We ran r2SCAN meta-GGA on Ti₂₀Si₁₂C in P2/m and found that its elastic stiffness constant C11 is 285 GPa, its elastic stiffness constant C12 is 62.8 GPa, its elastic stiffness constant C13 is 63.9 GPa, its elastic stiffness constant C22 is 320 GPa, its elastic stiffness constant C23 is 109 GPa and its elastic stiffness constant C33 is 322 GPa.
We ran r2SCAN meta-GGA on ScNi₂B₄ in Immm and found that its elastic stiffness constant C44 is 148 GPa, its elastic stiffness constant C55 is 128 GPa and its elastic stiffness constant C66 is 126 GPa.
We ran r2SCAN meta-GGA on δ-Y₂S₃ in P2₁/m and found that its elastic stiffness constant C11 is 133 GPa, its elastic stiffness constant C12 is 41.9 GPa, its elastic stiffness constant C13 is 55.8 GPa, its elastic stiffness constant C22 is 120 GPa, its elastic stiffness constant C23 is 43.9 GPa and its elastic stiffness constant C33 is 105 GPa.
We ran r2SCAN meta-GGA on Zr₅Sb₃ in Pnma and found that its elastic stiffness constant C44 is 35.1 GPa, its elastic stiffness constant C55 is 55.9 GPa and its elastic stiffness constant C66 is 54.9 GPa.
We ran r2SCAN+rVV10 on C₁₈H₂₈FeN₁₄O₂Se₂ in P1̄ and found that its elastic stiffness constant C24 is -1.4 GPa, its elastic stiffness constant C25 is -1.5 GPa, its elastic stiffness constant C26 is -1.0 GPa, its elastic stiffness constant C34 is 1.6 GPa, its elastic stiffness constant C35 is -5.0 GPa and its elastic stiffness constant C36 is 6.5 GPa.
When Ba₃Al₁₀TiO₂₀ in C2/m is calculated with r2SCAN meta-GGA, the elastic stiffness constant C46 is 4.6 GPa.
When SrUO3 in Pnma is calculated with r2SCAN+U, the elastic stiffness constant C44 is 33.3 GPa, the elastic stiffness constant C55 is 52.9 GPa and the elastic stiffness constant C66 is 51.6 GPa.
We ran r2SCAN+rVV10 on MnTiS₄ in P2/m and found that its elastic stiffness constant C46 is 4.7 GPa.
We ran r2SCAN+U on CrZrO4 in P1 and found that its elastic stiffness constant C24 is 6.6 GPa, its elastic stiffness constant C25 is -1.9 GPa, its elastic stiffness constant C26 is 1.2 GPa, its elastic stiffness constant C34 is 0.6 GPa, its elastic stiffness constant C35 is 0.3 GPa and its elastic stiffness constant C36 is -1.7 GPa.
When Sr2Bi2Ti2OF2 in I4/mmm is calculated with r2SCAN meta-GGA, the elastic stiffness constant C11 is 134 GPa, the elastic stiffness constant C12 is 59.2 GPa, the elastic stiffness constant C13 is 44.0 GPa, the elastic stiffness constant C33 is 77.7 GPa, the elastic stiffness constant C44 is 45.1 GPa and the elastic stiffness constant C66 is 48.8 GPa.
We ran r2SCAN meta-GGA on Sr2MgIn3 in Cm and found that its elastic stiffness constant C11 is 72.8 GPa, its elastic stiffness constant C12 is 18.6 GPa, its elastic stiffness constant C13 is 17.4 GPa, its elastic stiffness constant C22 is 76.1 GPa, its elastic stiffness constant C23 is 26.6 GPa and its elastic stiffness constant C33 is 58.1 GPa.
We ran r2SCAN meta-GGA on Sc₄Ru₇As₆ in Im3̄m and found that its elastic stiffness constant C11 is 330 GPa, its elastic stiffness constant C12 is 110 GPa and its elastic stiffness constant C44 is 99.6 GPa.
We ran r2SCAN meta-GGA on Gd₂GeO₅ in C2/c and found that its elastic stiffness constant C44 is 46.3 GPa, its elastic stiffness constant C55 is 64.9 GPa, its elastic stiffness constant C66 is 39.0 GPa, its elastic stiffness constant C15 is -9.4 GPa, its elastic stiffness constant C25 is -2.1 GPa and its elastic stiffness constant C35 is 22.0 GPa.
When Nb5Au4Si4 in I4/m is calculated with r2SCAN meta-GGA, the elastic stiffness constant C11 is 253 GPa, the elastic stiffness constant C12 is 128 GPa, the elastic stiffness constant C13 is 147 GPa, the elastic stiffness constant C33 is 276 GPa, the elastic stiffness constant C44 is 94.1 GPa and the elastic stiffness constant C66 is 41.4 GPa.
We ran r2SCAN+rVV10 on Hf(SO₄)₂·4H₂O in Fddd and found that its elastic stiffness constant C11 is 71.6 GPa, its elastic stiffness constant C12 is 58.4 GPa, its elastic stiffness constant C13 is 37.8 GPa, its elastic stiffness constant C22 is 210 GPa, its elastic stiffness constant C23 is 75.6 GPa and its elastic stiffness constant C33 is 157 GPa.
We ran r2SCAN meta-GGA on Sc₃TeSe in P2₁/m and found that its elastic stiffness constant C11 is 113 GPa, its elastic stiffness constant C12 is 62.4 GPa, its elastic stiffness constant C13 is 51.5 GPa, its elastic stiffness constant C22 is 117 GPa, its elastic stiffness constant C23 is 53.2 GPa and its elastic stiffness constant C33 is 83.8 GPa.
We ran r2SCAN meta-GGA on Hf2CoIr in P4/mmm and found that its elastic stiffness constant C11 is 199 GPa, its elastic stiffness constant C12 is 200 GPa, its elastic stiffness constant C13 is 141 GPa, its elastic stiffness constant C33 is 288 GPa, its elastic stiffness constant C44 is 87.4 GPa and its elastic stiffness constant C66 is 84.8 GPa.
We ran r2SCAN meta-GGA on Sr₂YNbO₆ in C2/m and found that its elastic stiffness constant C44 is 65.9 GPa, its elastic stiffness constant C55 is 86.3 GPa, its elastic stiffness constant C66 is 53.0 GPa, its elastic stiffness constant C15 is 6.0 GPa, its elastic stiffness constant C25 is -16.2 GPa and its elastic stiffness constant C35 is -20.9 GPa.
We ran r2SCAN+rVV10 on orpiment (As₂S₃) and found that its elastic stiffness constant C46 is 1.9 GPa.
When La2Pd4SnGe3 in P-4m2 is calculated with r2SCAN meta-GGA, the elastic stiffness constant C11 is 161 GPa, the elastic stiffness constant C12 is 66.6 GPa, the elastic stiffness constant C13 is 102 GPa, the elastic stiffness constant C33 is 145 GPa, the elastic stiffness constant C44 is 45.0 GPa and the elastic stiffness constant C66 is 27.9 GPa.
When Mg₂InMoO₆ in P1 is calculated with r2SCAN+U, the elastic stiffness constant C24 is -8.0 GPa, the elastic stiffness constant C25 is 0.7 GPa, the elastic stiffness constant C26 is -1.6 GPa, the elastic stiffness constant C34 is -0.3 GPa, the elastic stiffness constant C35 is -5.9 GPa and the elastic stiffness constant C36 is 0.9 GPa.
We ran r2SCAN meta-GGA on Mg₂TiPd₃ in P4/mmm and found that its elastic stiffness constant C11 is 106 GPa, its elastic stiffness constant C12 is 95.6 GPa, its elastic stiffness constant C13 is 98.7 GPa, its elastic stiffness constant C33 is 126 GPa, its elastic stiffness constant C44 is 56.7 GPa and its elastic stiffness constant C66 is 59.1 GPa.
When Cs₂ZrTe₃ in Cmcm is calculated with r2SCAN+rVV10, the elastic stiffness constant C44 is 11.0 GPa, the elastic stiffness constant C55 is 1.6 GPa and the elastic stiffness constant C66 is 1.9 GPa.
We ran r2SCAN+U on Ba₃Fe₂WO₉ in P6₃mc and found that its elastic stiffness constant C11 is 222 GPa, its elastic stiffness constant C12 is 92.6 GPa, its elastic stiffness constant C13 is 69.6 GPa, its elastic stiffness constant C33 is 257 GPa and its elastic stiffness constant C44 is 48.8 GPa.
We ran r2SCAN meta-GGA on Pt₇In₃ in C2/m and found that its elastic stiffness constant C44 is 65.7 GPa, its elastic stiffness constant C55 is 41.3 GPa, its elastic stiffness constant C66 is 70.1 GPa, its elastic stiffness constant C15 is 11.3 GPa, its elastic stiffness constant C25 is 9.1 GPa and its elastic stiffness constant C35 is -9.0 GPa.
We ran r2SCAN+U on Rb₂KMoF₆ in Fm3̄m and found that its elastic stiffness constant C11 is 93.3 GPa, its elastic stiffness constant C12 is 12.4 GPa and its elastic stiffness constant C44 is 6.3 GPa.
We ran r2SCAN meta-GGA on Cu₄FeGe₂S₇ in C2 and found that its elastic stiffness constant C46 is -2.2 GPa.
When Y3Zn4In2 in C2/m is calculated with r2SCAN meta-GGA, the elastic stiffness constant C11 is 136 GPa, the elastic stiffness constant C12 is 48.3 GPa, the elastic stiffness constant C13 is 35.5 GPa, the elastic stiffness constant C22 is 151 GPa, the elastic stiffness constant C23 is 39.6 GPa and the elastic stiffness constant C33 is 129 GPa.
When FeCo₄Zn in Cmmm is calculated with r2SCAN meta-GGA, the elastic stiffness constant C11 is 329 GPa, the elastic stiffness constant C12 is 159 GPa, the elastic stiffness constant C13 is 41.9 GPa, the elastic stiffness constant C22 is 229 GPa, the elastic stiffness constant C23 is 156 GPa and the elastic stiffness constant C33 is 332 GPa.
When Ba₃GeO₅ in I4/mcm is calculated with r2SCAN meta-GGA, the elastic stiffness constant C11 is 115 GPa, the elastic stiffness constant C12 is 45.2 GPa, the elastic stiffness constant C13 is 64.8 GPa, the elastic stiffness constant C33 is 130 GPa, the elastic stiffness constant C44 is 53.0 GPa and the elastic stiffness constant C66 is 36.2 GPa.
We ran r2SCAN meta-GGA on LiMg₄Os₂H₁₃ in P6₃/mmc and found that its elastic stiffness constant C11 is 141 GPa, its elastic stiffness constant C12 is 34.7 GPa, its elastic stiffness constant C13 is 34.4 GPa, its elastic stiffness constant C33 is 127 GPa and its elastic stiffness constant C44 is 42.2 GPa.
When C₈H₆Br₂Cl₂CuN₄ in P2₁/c is calculated with r2SCAN+rVV10, the elastic stiffness constant C44 is 18.2 GPa, the elastic stiffness constant C55 is 5.2 GPa, the elastic stiffness constant C66 is 4.0 GPa, the elastic stiffness constant C15 is -0.3 GPa, the elastic stiffness constant C25 is -1.5 GPa and the elastic stiffness constant C35 is -1.4 GPa.